GGA-PBEsol gives CuNi4Zr [No. 216] a DOS within ~0.4 eV of E_F of 0.719 states/eV per atom.
r²SCAN gives the point defect V_Mo× (site 1 of 3) in Mo5WN6 [No. 155] (48-atom cell) an average outward breathing displacement of the defect's nearest neighbours of 0.045 Å and a largest host-atom relaxation distance of 0.115 Å.
GGA-PBEsol gives the (110) surface of PdNiCu [I4mm] (5.6 Å film) a surface energy of 2.06 J m-2.
r²SCAN gives the (001) surface of Cu2HfS2Se [C2/m] (13.3 Å film) a surface energy of 0.44 J m-2.
GGA-PBEsol gives the (11-20) surface of GaTi2N [No. 160] (5.9 Å film) a work function φ of 3.28 eV.
r²SCAN gives the point defect Zn_In in Al5InP3Sb3 [No. 156] (1 in 4) (remark: doubtful: the moment doesn't fit the electron count, so bands are partly filled on this k-mesh) a total spin moment per cell of 0.556 μB and a largest atomic spin magnetic moment of 0.067 μB.
r²SCAN predicts that the (10-10) surface of InAuLu [No. 189] (13.3 Å film) has a surface energy of 1.37 J m-2.
HSE gives the (010) surface of MnTlCl3 [No. 62] (3.8 Å film) a magnetic moment of 1.00 μB per atom.
r²SCAN+D3(BJ)-ATM+SOC predicts that the point defect Ti_Hf in WNb3HfC5 [No. 160] (1 in 4) (remark: doubtful: the cells may differ in a second way, such as a distortion that only some of them made, so their differences needn't come from the stated change) has a DOS within ~0.4 eV of E_F of 0.323 states/eV per atom.
GGA-PBEsol predicts that the (100) surface of CsCo3O6 [C2/m] (9.4 Å film) has a DOS within ~0.2 eV of E_F of 0.578 states/eV per atom, a near-E_F spin polarization of -37.02 % and a largest atomic spin magnetic moment of 0.655 μB.
PET-MAD-S 1.6 (machine-learned potential) gives LiNaRb2Te2 [No. 115] a volume per atom of 34.8 Å³/atom.
r²SCAN predicts that the point defect Au_Ti in antiferrodistortive TiSrO3 (1 in 8) has a substitution energy of 11.53 eV.